At the DFT (r2SCAN) level, Y2Pt4Ga3 (space group Cmce) shows a heat of formation of -1.10 eV per atom.